Au$_{3}$(AsF$_{6}$)$_{2}$F$_{6}$ (P2$_{1}$/c) by r2SCAN+rVV10 → nearest-neighbour As–F distance 1.70 Å, nearest-neighbour Au–F distance 1.88 Å
Sc$_{3}$CoRu$_{2}$Sn$_{3}$ intermetallic (P$\bar{6}$2m) by DFT-r2SCAN → average QTAIM charge of Sc 1.53 e, average QTAIM charge of Co -0.77 e, average QTAIM charge of Ru -1.49 e, average QTAIM charge of Sn -0.28 e
NaCoPO$_{4}$ (Pnma) by r2SCAN+U → hull distance 0.0 meV per atom, D$_{calc}$ 3.90 g/cm^3
La4ZnSn3 (Pmm2) by DFT-r2SCAN → stiffness matrix element C$_{11}$ 93.5 GPa, stiffness matrix element C$_{12}$ 44.8 GPa, stiffness matrix element C$_{13}$ 26.7 GPa, stiffness matrix element C$_{22}$ 83.5 GPa, stiffness matrix element C$_{23}$ 35.5 GPa, stiffness matrix element C$_{33}$ 107 GPa
Rh$_{3}$Zn$_{2}$Si$_{2}$ (rhodium zinc silicide) (R$\bar{3}$m) by DFT-r2SCAN → reflectivity (450 nm) 49 %, reflectivity (550 nm) 57 %, reflectivity (633 nm) 50 %, reflectivity (650 nm) 51 %
BaZr(AsO$_{4}$)$_{2}$ (C2/m) by DFT-r2SCAN → stiffness matrix element C$_{46}$ -13.3 GPa
Pt$_{4}$Cu$_{5}$ intermetallic (I4/mmm) by DFT-r2SCAN → stiffness matrix element C$_{11}$ 319 GPa, stiffness matrix element C$_{12}$ 124 GPa, stiffness matrix element C$_{13}$ 184 GPa, stiffness matrix element C$_{33}$ 273 GPa, stiffness matrix element C$_{44}$ 99.0 GPa, stiffness matrix element C$_{66}$ 27.9 GPa
La2MnGe4 (Amm2) by DFT-r2SCAN → number of electrons in occupied 4s states per Ge atom 1.4, occupied Ge 4s band center relative to the Fermi level -8.36 eV, number of electrons in occupied 4p states per Ge atom 2.8, occupied Ge 4p band center relative to the Fermi level -2.47 eV